DFT results

Formula  Space group  Case  Functional  Ir-O distance (in the most stable configuration found) [Å]
Cu  #225  Ir_Cu-O_i pair, 108 atoms in the defect-free supercell  DFT-r2SCAN  4.07